Simulation summary

a free-standing (001) film of 4 cation layers cut from tetragonal (P42/nmc) ZrO2, indexed on a 3.6 × 3.6 × 5.2 Å cell, with 2 H2O taken up on each face per 26 Å² cell / r2SCAN on r2SCAN+rVV10 geometries (remark: the same calculation in r2SCAN+rVV10 missed its lab check; it may have no barrier to the lower form; only metastable) / surface energy per unit area (mean of both faces, relative to the crystal and free H2O at 0 K) 0.0 J/m² / energy of adsorption on the initially bare film, per H$_{2}$O (negative when energetically favoured) -1.079 eV